First-principles data

* Br3PbTl (space group Pnma, No. 62): revPBE mean electron mass 0.42 electron masses
* InTe5Tl (space group I-4, No. 82): SCAN mean electron mass 0.20 electron masses
* GeS4Se4Si3 (space group P1, No. 1): LDA mean electron mass 0.64 electron masses
* ScGa2AlO6 (space group R3): r²SCAN+rVV10 mean electron mass 0.37 electron masses
* BrMoTe4 (space group P-1, No. 2): PBE+D3(BJ) (remark: doubtful) mean electron mass 0.40 electron masses
* CdCl3IRb2 (space group Immm, No. 71): PBE+D3(BJ) mean electron mass 0.48 electron masses
* AsGe2P3Zn2 (space group C2, No. 5): r2SCAN (remark: doubtful) mean electron mass 0.23 electron masses
* AlGa2In3Se6, 2D sheet: PBE+rVV10L mean electron mass 0.18 electron masses
* BrCl2Ge3I6Rb3 (space group Cm, No. 8): PBE+D3(BJ) mean electron mass 0.10 electron masses
* Se3TeW2 (space group C2/m, No. 12), 2D sheet, 2 layers: r²SCAN+D3(BJ) mean electron mass 0.65 electron masses
* MoSe6Te2W3 (space group Pm, No. 6): PBE mean electron mass 0.65 electron masses
* 1T-hafnium disulphide: optB88-vdW mean electron mass 0.61 electron masses